Simulation summary

Crystal & Space group & Functional & Remark & Formation energy [eV atom⁻¹] & expt. \\
\hline
Zr2Nb3CrN6 & P3m1 & DFT-LDA & doubtful: it includes the strain energy of another functional's geometry & -1.47 & - \\
NbCu2 & Immm & WC & - & 0.12 & - \\
Pd2ZrSi3 & #139 & MACE-MPA-0 (machine-learned potential) & - & -0.61 & - \\
Sn3Rh6SrAs & #187 & rSCAN & doubtful: it includes the strain energy of another functional's geometry & -0.57 & - \\
VHgC4N4S4 & #82 & MACE-MPA-0 (machine-learned potential) & doubtful: it relaxed to a cell whose proportions differ from the given one's by over 8% & -0.02 & - \\
ZrLa2MgO6 & #148 & HSE & - & -3.48 & - \\
TiO2 & I41/amd & GGA-PBEsol & - & -2.99 & TiO2 (phase not stated): formation enthalpy = -944.7 kJ/mol (298 K) \\
Ir8Li3MgGe4 & I4/mmm & HSE & - & -0.38 & - \\
Al4Au3La2Ge & #115 & HSE & - & -0.79 & - \\
WLi2NaF6 & #148 & r²SCAN & doubtful: a missing or small moment may come from starting with too little spin, or none & -2.56 & - \\
C10H10F6IN2P & #12 & SevenNet-0+D3(BJ) (machine-learned potential) & - & -0.67 & - \\
AlVBi2O6 & #123 & vdW-DF2 & doubtful: it includes the strain energy of another functional's geometry & -2.00 & - \\
NiCoFe & #62 & PET-OMat-S (machine-learned potential) & - & 0.00 & - \\
Ba3SiO & #74 & DFT-LDA & - & -1.51 & - \\
Hg3Mg2S4Se & #44 & GGA-PBEsol & - & -0.64 & - \\
In2PtGeO6 & #146 & r²SCAN & - & -1.25 & - \\